Calculated properties

PET-MAD-S 1.6+D3(BJ) (machine-learned potential) run on C12H16NiO2S8 in P-1 (remark: without LO-TO splitting) finished: top zone-centre optical mode = 3115 cm^-1
HSE06 run on monoclinic Cs2Ag3I2Br3 in C2/m finished: first-shell ⟨d⟩ at the Ag site = 3.035 Å
r2SCAN+D3(BJ) run on tetradymite-type Bi2Te2Se in R-3m, uniaxial strain ∥ [1-100]: +1.5% finished: cell volume per atom = 33.1 Å³ per atom
rVV10 run on monoclinic C8H2F4Se4 in C2/m, pressurized to 4.5 GPa finished: cell volume per atom = 14.5 Å³ per atom
optB88-vdW run on CsGeI2Br in Pmmm finished: elastic Debye temperature θD = 142.2 K
PBEsol run on Mn16SnGe in C2/m (remark: without LO-TO splitting) finished: top zone-centre optical mode = 340 cm^-1
OFR2 run on tetragonal Nb2MoCu in P4/mmm finished: mean density of states in a window of roughly ±0.2 eV centred on EF = 0.821 states/eV per atom, avg. Fermi velocity vF = 3.511 10⁵ m/s
PBEsol+DMFT run on orthorhombic Co2PtSiGe in Amm2, pressurized to 2 GPa finished: maximum dynamically screened moment of a d shell in the paramagnetic state = 0.412 Bohr magnetons, maximum instantaneous local moment of a d shell = 1.445 Bohr magnetons, QP mass enhancement = 1.706
PBEsol run on rhombohedral PbZnTe2 in R-3m, pressurized to 0.5 GPa finished: mean density of states in a window of roughly ±0.2 eV centred on EF = 0.227 states/eV per atom, avg. Fermi velocity vF = 6.133 10⁵ m/s
PBEsol run on trigonal Zn2SnSiW2O12 in P-3 finished: density ρ = 7.494 g/cc, average distance from each atom to its closest neighbor = 1.882 Å, lattice parameter a = 4.943 Å, unit-cell edge length c = 8.766 Å, average Si-site bond length (6 nearest neighbors) = 1.803 Å
LDA run on Ta2WFe in P4/mmm, spins ferromagnetic finished: cell volume per atom = 14.9 Å³ per atom
PBEsol+DMFT run on hexagonal Ti3IrPdIn3 in P-6 finished: calculated Eg = 0.00 eV